* I-42d CdSnP2(110) on P-4m2 AlGaAs2(112) [zincblende (110)], fit 3: r2SCAN+rVV10 interfacial work of separation 1.75 J m-2, shortest interfacial contact distance 2.32 angstrom, interface dipole potential step -0.03 eV
* Cmce BaSiN2(010) on F-43m AlSb(110): r2SCAN+rVV10 interfacial work of separation 0.40 J m-2, shortest interfacial contact distance 3.60 angstrom, interface dipole barrier -2.52 eV
* film of trigonal GeO2 (10-10) on orthorhombic ScAlN2 (100) [wurtzite (11-20)]: r2SCAN+rVV10 interfacial work of separation 3.25 J m-2, shortest interfacial contact distance 1.78 angstrom, interface dipole barrier 0.88 eV
* P42/nmc HfO2(100) on P21/c SrBiO3(10-1): r2SCAN+rVV10 interfacial work of separation 2.13 J m-2, shortest interfacial contact distance 2.04 angstrom, interface dipole barrier 0.18 eV
* IrO2/c-BN (110) Schottky junction: r2SCAN with HSE06 band edges (remark: this method failed its lab check) barrier height Φ_Bn 4.50 eV, barrier height Φ_Bp 1.28 eV
* Pt3Sn/c-BN (001) Schottky junction: r2SCAN meta-GGA interface energy 4.61 J m-2
* film of hexagonal Ti (0001) on hexagonal CdSe (0001)A: r2SCAN+rVV10 shortest interfacial contact distance 2.40 angstrom, interface dipole barrier 0.41 eV
* CdS0.0625Se0.9375/ZnTe (substrate: GaSb(001)): HSE06 + spin-orbit coupling conduction band offset of the second layer with respect to the first layer 1.350 eV, valence band offset of the first layer with respect to the second layer -0.803 eV, calculated band gap of the first layer 1.412 eV, calculated band gap of the second layer 1.959 eV
* PtCoO2/β-Ga2O3 (100) Schottky junction: r2SCAN meta-GGA interface energy 0.42 J m-2
* Pt/6H-SiC (0001) Schottky junction: r2SCAN with HSE06 band edges (remark: this method failed its lab check) barrier height Φ_Bn 1.67 eV, barrier height Φ_Bp 1.24 eV [measured: Pt on SiC (6H): Schottky barrier for electrons 1.31 eV (I-V)]
* film of tetragonal NbRu (111) on orthorhombic Cs2S3 (110): r2SCAN+rVV10 shortest interfacial contact distance 2.37 angstrom, interface dipole barrier 1.15 eV
* ScRh3/GaN (0001) Schottky junction: r2SCAN meta-GGA interface energy 1.07 J m-2
* β-Al0.5In0.25Ga1.25O3/β-AlGaO3 (substrate: β-Al0.5In0.25Ga1.25O3(010)): a dielectric-dependent hybrid + spin-orbit coupling (remark: this method failed a lab check: barrier for holes) valence band offset of the first layer with respect to the second layer 0.090 eV
* largely disordered Be3Mo gate on amorphous Al2O3, with 2 interfacial O atoms per nm²: r2SCAN meta-GGA (remark: a learned potential made the glass) work function of the metal surface exposed by separating the interface 4.453 eV, unrelaxed W_sep 3.312 J m-2
* F-43m ZnTe(110) on Fm-3m Mg2Sn(111): r2SCAN+rVV10 with HSE06 band edges valence band offset of the film with respect to the substrate -1.03 eV, conduction band offset of the film with respect to the substrate 0.96 eV
* Hg0.5Cd0.5S/Zn0.4375Cd0.5625Se0.8125Te0.1875 (substrate: InP(001)): HSE06 + spin-orbit coupling conduction band offset of the second layer with respect to the first layer 0.780 eV, valence band offset of the first layer with respect to the second layer -0.485 eV, calculated band gap of the first layer 1.161 eV, calculated band gap of the second layer 1.455 eV